DFT results

* hexagonal As2BNi6 (space group P-62m): DFT-PBEsol density of states within about 0.2 eV of the Fermi level 0.260 states/eV per atom
* layered LiMoO2 (space group R-3m): DFT-PBE density of states within about 0.2 eV of the Fermi level 0.257 states/eV per atom, mean Fermi velocity 6.347 10⁵ m/s